DFT results

FeSi-type RuSi, point defect Ge_Si, 1 out of 16 | PBEsol | substitution energy E_sub: 0.87 eV
Rb2KTaO8 in I-42m, neutral O vacancy (site 2 of 2), 24-atom cell, from the pure elements | MACE-MPA-0+D3(BJ) (machine-learned potential) | formation energy: 0.22 eV
Ti₂WMoSi₄ in No. 25 | r2SCAN | a-axis length: 3.116 Å | unit-cell edge length b: 7.851 Å | length of lattice vector c: 4.785 Å
ordered Ge₀.₅Si₀.₅O₂(0 0 1) slab in No. 4, 7.0 Å thick film | LDA | calculated energy gap: 3.07 eV
Hg2ZnSeTe2 in Imm2 | PBEsol | a-axis length: 4.382 Å | unit-cell edge length b: 4.417 Å | length of lattice vector c: 18.71 Å | mass density: 7.344 g/cm³ | mean nearest-neighbor separation: 2.654 Å | minimum distance between any two atoms: 2.514 Å
InGa2Al2As5 in R3m, (11-20) surface, 4.1 Å film | r2SCAN | CBM depth below vacuum: 3.58 eV
ordered W₀.₅Mo₀.₅C(1 0 0) slab in No. 44, 4.4 Å thick film | PBE | WF: 4.37 eV
In₂Ga₆Te₂SbSe₅ in No. 6, closely spaced dopants | PBE+D3(BJ) | energy of the pair relative to the two isolated defects: -0.008 eV